DFT results

When Pca2_1 ZrO2:Sn with 3.12% Sn on the cation sublattice and 1.56% uncompensated O vacancies on the O sublattice (stress-free, one quasi-random Zr31SnO63 cell, single domain, axis 1 the long one and 3 along the polarization as counted from fluorite) is calculated with r2SCAN+rVV10, the frozen-ion piezoelectric constant e33 is 0.67 C m⁻², the e33^int is -2.17 C m⁻² and the frozen-ion elastic constant C33 is 412 GPa. We ran r2SCAN+rVV10 on wurtzite Al0.67Sc0.33N with Zn on 4.17% of the cation sites and O on 4.17% of the anion sites (stress-free, one quasi-random Al30Sc16Zn2N46O2 cell, single domain) and found that its frozen-ion piezoelectric constant e33 is -0.48 C m⁻², its e33^int is 3.36 C m⁻² and its frozen-ion elastic constant C33 is 355 GPa. We ran r2SCAN+rVV10 on w-GaN:B with B at 16.7% of cation sites ((0001) film at +3% biaxial strain, one quasi-random Ga40B8N48 cell, single domain) and found that its frozen-ion piezoelectric constant e33 is -0.75 C m⁻², its e33^int is 1.85 C m⁻² and its frozen-ion elastic constant C33 is 481 GPa. We ran r2SCAN+rVV10 on (Zn, Zr)-codoped w-AlN with Zn on 4.17% and Zr on 4.17% of cation sites (stress-free, one quasi-random Al44Zn2Zr2N48 cell, single domain) and found that its frozen-ion piezoelectric constant e33 is -0.49 C m⁻², its e33^int is 2.14 C m⁻² and its frozen-ion elastic constant C33 is 456 GPa.